Si diffusion along the Σ19 (116)[1-10] symmetric tilt grain boundary in bcc Mo
functional: r2SCAN
remark: this method missed its lab check
Em(Si_Mo–V_Mo) along [1-10]: 1.22 eV
diffusion barrier of the Si interstitial or interstitialcy along [1-10]: 1.12 eV